Computed values

HSE gives Cr2Zn in I4/mmm (remark: not the ground state; doubtful) a volume of 12.2 Å³ per atom.
GGA-PBEsol gives NaCaYF6 in P3 (remark: without LO-TO splitting) an ω_max(Γ) of 424 cm-1.
GGA-PBEsol predicts that Ca6SeTe3S2 in C2 has an ε(0) of 14.3.
GGA-PBEsol predicts that Sn2GeSi7 in Imm2 has a ΔHf of 0.09 eV/atom.
r²SCAN predicts that Y2RhAuAl4 in Amm2 has a ΔHf of -0.83 eV/atom.
r²SCAN gives MgHg3Te4 in R3m (remark: doubtful: two programs disagree under PBEsol) a length of lattice vector c of 45.18 angstrom.
MS-PBEl gives MoOBr2I2 in C2/m (-0.75% biaxial strain in the (001) plane) a density of states within about 0.2 eV of the Fermi energy of 0.319 states/eV per atom.
r²SCAN predicts that Cs2GeCl5I in I4mm (+1.5% biaxial strain in the (110) plane) has an ε(0) of 6.6.